Simulation summary

Compound  Method  Remark  Zr–C distance in the transition state, breaking bond [angstrom]  Imaginary frequency of the transition state (magnitude, rigid slab) [cm-1]  net Bader charge of the adsorbate at the transition state [e]  ΔZPE‡ (forward) [eV]
the reaction Zr(CH3)Cp2* → Zr(CH3)(Cp)* + (Cp)* on Si-terminated ZrSi2(021) (axes c < a < b)  rev-vdW-DF2  DFT didn't follow the whole path; further bonds break past the saddle  3.46  48  -0.40  -0.09